Simulation summary

compound  case  functional  remark  result
thermal ALD of RhSi on Si-terminated MnP-type RhSi(011) (axes b < a < c) from Rh(C2H4)2Cp, then SiHCl3, then H2  doses: 10 Pa for 2 s then 100 Pa for 10 s then 100 Pa for 10 s, with 5 s purges  a mean-field microkinetic model on RPBE//rev-vdW-DF2 (worse than guessing on published processes)  this model missed its lab check; the model has no sink for the precursor's carbon, so any that stays limits growth; some by-products' volatility is assumed; no growth of RhSi; that may be false, as this functional puts deposition too far uphill  net Rh atom uptake per ALD cycle at 400 °C 0.00 atoms/nm²; net Si atom uptake per ALD cycle at 400 °C 0.00 atoms/nm²
thermal ALD of Rh on Rh(111) using Rh(hfac)(CO)2 followed by H2O2  doses: 10 Pa for 2 s then 100 Pa for 10 s, with 5 s purges, hfac: hexafluoroacetylacetonate  a mean-field microkinetic model on r2SCAN+rVV10//rev-vdW-DF2 (worse than guessing on published processes)  this model missed its lab check; depends on steps whose barriers are unknown; the model has no sink for the precursor's carbon, so any that stays limits growth; the slab's lower magnetic state isn't used; no growth of Rh, with solid C favoured; that may be false, as this functional puts deposition too far uphill  net Rh atom uptake per ALD cycle at 100 °C 0.00 atoms/nm²